Calculated properties

rhombohedral K1 Nb1 Te2 in R3m, rhombohedral | r²SCAN+rVV10 | G-modulus: 31 GPa | Young modulus: 77 GPa
triclinic K3 Nb1 S3 Te1 in P1, triclinic | r²SCAN+rVV10 | G-modulus: 8 GPa | Young modulus: 21 GPa
hexagonal Al1 Co1 H2 Th1 in P63/mmc, hexagonal | r²SCAN | G-modulus: 44 GPa | Young modulus: 116 GPa
trigonal Mo3CH3 in P3m1, trigonal | r²SCAN | G-modulus: 170 GPa | Young modulus: 423 GPa
sarcopside Fe3(PO4)2 in P21/c | r²SCAN+U | G-modulus: 43 GPa | Young modulus: 113 GPa
orthorhombic Ge5 K1 Ni5 Sr2 in Amm2, orthorhombic | r²SCAN+rVV10 | G-modulus: 29 GPa | Young modulus: 71 GPa
Cu34Ga11Al6 in R3m | GGA-PBEsol | G-modulus: 71 GPa | Young modulus: 183 GPa
hexagonal Cs1 Se4 Ta2 in P-6m2, hexagonal | r²SCAN | G-modulus: 24 GPa | Young modulus: 62 GPa
monoclinic Ta1 W3 in C2/m, monoclinic | GGA-PBEsol | G-modulus: 135 GPa | Young modulus: 351 GPa
hexagonal N2 Sc1 Sn1 Zr2 in P63/mmc, hexagonal | r²SCAN | G-modulus: 102 GPa | Young modulus: 256 GPa
orthorhombic Ge1 N2 Sc1 Te1 Zr5 in Pmmn, orthorhombic | GGA-PBEsol | G-modulus: 86 GPa | Young modulus: 216 GPa
trigonal Cd5 In9 Ni21 Sb7 in P3, trigonal | r²SCAN | G-modulus: 32 GPa | Young modulus: 88 GPa
hexagonal Co3 Ge1 Ta2 in P63/mmc, hexagonal | r²SCAN | G-modulus: 109 GPa | Young modulus: 281 GPa
hexagonal Ca1 Hf3 N4 in P63/mmc, hexagonal | r²SCAN | G-modulus: 164 GPa | Young modulus: 397 GPa
cubic Ge1 La3 Na1 Se3 in I4132, cubic | r²SCAN | G-modulus: 31 GPa | Young modulus: 77 GPa
hexagonal C2 Hf1 Mo1 in P63/mmc, hexagonal | r²SCAN | G-modulus: 210 GPa | Young modulus: 512 GPa
rhombohedral Al9 As15 Ga7 Si1 in R3m, rhombohedral | r²SCAN | G-modulus: 39 GPa | Young modulus: 99 GPa
Tl4TiO4 in P42/n | r²SCAN+rVV10 | G-modulus: 5 GPa | Young modulus: 15 GPa
monoclinic Be2 O8 P2 Pb1 in P21/c, monoclinic | r²SCAN | G-modulus: 43 GPa | Young modulus: 109 GPa
14H-SiC | r²SCAN | G-modulus: 203 GPa | Young modulus: 469 GPa [experiment: SiC (6H, P63mc): Young's modulus = 401 GPa (ceramic, sintered with 0.6 wt% B and 2 wt% C, 1.9% porosity, 96% 6H, flexure with strain gages); SiC (phase not stated): shear modulus = 165 GPa]
monoclinic Mg1 N3 P1 Zn1 in Cc, monoclinic | r²SCAN+rVV10 | G-modulus: 97 GPa | Young modulus: 247 GPa
orthorhombic Ga1 Ge1 Na1 O4 in Pna21, orthorhombic | r²SCAN | G-modulus: 27 GPa | Young modulus: 68 GPa
cubic Ge1 Pt1 Te1 in P213, cubic | r²SCAN | G-modulus: 74.2 GPa | Young modulus: 185 GPa
tetragonal B2 Cs1 Ir2 in I4/mmm, tetragonal | r²SCAN+rVV10 | G-modulus: 41 GPa | Young modulus: 104 GPa
cubic Pt1 Te7 Zn8 in F-43m, cubic | r²SCAN | G-modulus: 24 GPa | Young modulus: 62 GPa
monoclinic B3 C1 Hg1 K2 N2 in C2, monoclinic | r²SCAN+rVV10 | G-modulus: 35 GPa | Young modulus: 86 GPa
monoclinic KF·4H2O in P21/c, monoclinic | r²SCAN+rVV10 | G-modulus: 6 GPa | Young modulus: 17 GPa
tetragonal Ba3 S5 Sn1 in P4/ncc, tetragonal | r²SCAN | G-modulus: 20 GPa | Young modulus: 49 GPa
cubic Pd3 Sc4 Si1 in Im-3m, cubic | r²SCAN | G-modulus: 38 GPa | Young modulus: 102 GPa
K2CuGaAs2 in Ibam | r²SCAN+rVV10 | G-modulus: 14 GPa | Young modulus: 37 GPa
triclinic As5 Ir7 Se9 Te2 in P1, triclinic | r²SCAN+rVV10 | G-modulus: 90 GPa | Young modulus: 221 GPa
tetragonal Be2 Ni3 in I4/mmm, tetragonal | r²SCAN | G-modulus: 102 GPa | Young modulus: 263 GPa